Calculated properties

Crystal & Symmetry & Case & Functional & Remark & Formation enthalpy [eV] \\
\hline
hexagonal TaNbSe$_{2}$Te$_{2}$ & P-6m2 & neutral Te on the Se site, 24-atom supercell, elemental reference states & PBEsol & doubtful: it includes the strain energy of another functional's geometry & 0.6 \\
wurtzite aluminum nitride & P6$_{3}$mc & neutral Li interstitial defect, Al-rich environment, 36 atoms per supercell & SevenNet-l3i5+D3(BJ) (machine-learned potential) & - & 1.8 \\
orthorhombic SrCaSi & Pnma & neutral Si vacancy, 24-atom supercell, elemental reference states & optB86b-vdW & doubtful: it includes the strain energy of another functional's geometry & 2.8 \\
zinc-blende InAs & F-43m & neutral As-on-In antisite, 32-atom cell, As-rich & PBE+D3 & - & 1.0 \\
GeSb2S2Te2 & R3m & neutral Sb vacancy (site 1 of 2), 28-atom cell, from the pure elements & vdW-DF & doubtful: it includes the strain energy of another functional's geometry & 0.1 \\
Cr3Si-type Nb$_{3}$Pt & - & neutral Pt on the Nb site, Pt-rich environment, 32 atoms per supercell & PET-OMat-S (machine-learned potential) & - & -0.8 \\
monoclinic Cu$_{3}$Al$_{4}$ & C2/m & neutral Al vacancy (next to 7 Al and 5 Cu), Al-rich environment, 35 atoms per supercell & PBE & - & 0.6 \\
rhombohedral ordered Cs$_{0.5}$Rb$_{0.5}$H & R-3m & neutral Rb on the Cs site, 28-atom supercell, elemental reference states & r2SCAN & doubtful: it includes the strain energy of another functional's geometry & 0.0 \\
CdZn2Te3 & Cm & neutral Cd vacancy (site 2 of 2), 36-atom cell, from the pure elements & MACE-MPA-0 (machine-learned potential) & - & 1.7 \\
orthorhombic ordered Sn$_{0.5}$Si$_{0.5}$O$_{2}$ & Cmmm & neutral O vacancy (4-fold site), 24-atom supercell, elemental reference states & PBE & - & 3.2 \\
Cu2InGaS4 & I-4 & neutral In vacancy, 32-atom cell, from the pure elements & MACE-MPA-0 (machine-learned potential) & - & 2.4 \\
rhombohedral ordered Cd$_{0.5}$Zn$_{0.5}$Te & R3m & neutral Cd vacancy, 28-atom supercell, elemental reference states & PBE+D3(BJ) & doubtful: it includes the strain energy of another functional's geometry & 2.3 \\
mixed-valence perovskite CsAuCl$_{3}$ & - & neutral Au vacancy (2-fold site), 30-atom supercell, elemental reference states & PBE & doubtful: it includes the strain energy of another functional's geometry & 0.9 \\
alpha-calcium fluoride & - & neutral F vacancy, Ca-rich environment, 24 atoms per supercell & PBEsol & - & 0.7 \\
hexagonal CaGaGe & P6$_{3}$/mmc & neutral Ca vacancy (next to 6 Ge), 36-atom supercell, elemental reference states & PBEsol & - & 2.6 \\
orthorhombic MgInAlO$_{4}$ & Imma & neutral O vacancy (next to 2 Al, 1 In and 1 Mg), 28-atom supercell, elemental reference states & PBEsol & - & 5.1 \\